Crystal; Symmetry; System; Theory; Remark; Result
cubic FeSi (iron monosilicide); Pm-3m; -; MS-B86bl; -; DOS within ~0.4 eV of EF 0.430 states/eV per atom
tetragonal GaIr2CaSi; P4/nmm; (100) face, 6.2 Å slab; r2SCAN; -; DOS within ~0.2 eV of EF 0.375 states/eV per atom
hexagonal CuAgK2Te2; P-6m2; radium substituting for potassium, 1 of 8 replaced; r2SCAN; doubtful; substitutional energy 0.05 eV
RbCoBiCl6; P312; (11-20) surface, 10.0 Å film; HSE06; -; surface energy 0.14 J m⁻²
rhombohedral molybdenum disulfide; -; silicon substituting for molybdenum, 1 of 12 replaced; optB88-vdW; doubtful: the moment doesn't fit the electron count, so bands are partly filled on this k-mesh; "theoretical widest band gap in the vicinity of the Fermi level 0.873 eV; theoretical gap between the highest occupied and lowest unoccupied levels 0.000 eV"
tetragonal Co4FeCuSe8; I-4m2; neutral antisite iron on the cobalt sublattice, 28-site supercell, all Δμ = 0 relative to the elemental phases; PBEsol; "not the ground state; doubtful"; energy of formation 0.21 eV
rhombohedral Ti4Zr3N7; R-3m; carbon substituting for nitrogen (site 4 of 4), x_C = 4.76%; HSE03; -; DOS within ~0.4 eV of EF 0.320 states/eV per atom
monoclinic Sc2Sr2O5; C2/m; -; r2SCAN+rVV10; -; me* 0.86 m_0
Sc4Ag2InAl; R-3m; (10-10) surface, 5.6 Å film; PBEsol; -; surface energy 1.39 J m⁻²
cubic AlNbO4 (aluminum niobate); F-43m; -; HSEsol; -; "theoretical widest band gap in the vicinity of the Fermi level 6.550 eV; theoretical gap between the highest occupied and lowest unoccupied levels 6.550 eV"
hexagonal ordered Mg2RhSn0.5Ge0.5; P-6m2; (11-20) face, 11.0 Å slab; PBEsol; -; surface energy 1.17 J m⁻²
monoclinic Ag5Pt7; Cm; -; PBEsol; -; DOS within ~0.4 eV of EF 0.852 states/eV per atom
monoclinic SnTi2Pb3O9; Cm; -; r2SCAN; -; hole effective mass (harmonic mean over directions) 0.665 m_0
orthorhombic InI2 (indium diiodide); Pnna; (001) face, 11.0 Å slab; AM05; -; ionization energy 6.07 eV
trigonal TaTiGe; P31m; -; BEEF-vdW; -; DOS within ~0.4 eV of EF 0.824 states/eV per atom
tetragonal Ce5Si3; I4/mcm; -; HSE06; -; "DOS within ~0.4 eV of EF 0.826 states/eV per atom; DOS spin polarization near EF 33.59 %; max. atomic spin moment ms 0.988 Bohr magnetons"